Simulation summary

| formula | case | theory | remark | result |
|---|---|---|---|---|
| gas-phase release of a singly charged iodine cation from BClI⁺ to form BCl | - | ωB97M-V//ωB97X-D3(BJ) | not checked against measurements | dissociation energy (T = 0 K) 5.08 eV |
| perovskite BaTiO3 | (110) film clamped to the lattice of SrRuO3, space group Amm2, pseudocubic axes a ≤ b, single domain at 0 K and fixed strain | DFT-PBEsol | the same calculation in r2SCAN+rVV10 missed its lab check; the cell is polar, so this may be a frozen ferroelectric's response | secant permittivity along the film normal between ±1 MV/cm 41.7; change in out-of-plane polarization from 0 to 1 MV/cm, for the stiffer sign of the field 3.27 μC cm⁻²; capacitive energy density at 1 MV/cm (E ⊥ film plane, stiffer bias direction) 1.58 J/cm³ |
| C occupying Si sites at the (131) twin plane in C54 TiSi2 | areal solute density 1.37 atoms/nm², lattice parameters ordered a < b < c | DFT-r2SCAN | - | shortest carbon-silicon distance 1.80 Å; shortest carbon-titanium distance 2.17 Å; net atomic charge of the C solute from Bader analysis -2.53 e; grain boundary expansion relative to the clean boundary, measured along the boundary normal 0.02 Å |
| vacancy-compensated Y-doped ZrO2 (monoclinic, P21/c) with 12.5% Y on cation sites and 3.12% vacancies on O sites | zero external stress, random alloy modelled by one Zr28Y4O62 SQS | r²SCAN+rVV10 | not checked against measurements; a more distorted form of the stress-free polar phase is lower | energy above the polar orthorhombic phase (Pca2_1) -29.4 meV per formula unit |